Task: estimate the rev-vdW-DF2 result for the band of the C-C stretch of CH bonded to two C and Ru (the lower in wavenumber of 2 such; one mode per cell) at the reacting site before the step O-Ru(C5H5)(CO)2* + H2O → O-Ru(OH)(CO)2* + CpH (earlier: RuCpEt(CO)2 binds at O-H and loses Et as C2H6) on α-cristobalite SiO2(101) with 4.9 single silanols per nm² (1.6 nm² cell) (remark: not checked against measurements).
Answer: infrared intensity I$_⊥$ (per cell, field perpendicular to the surface plane) 1.3 km/mol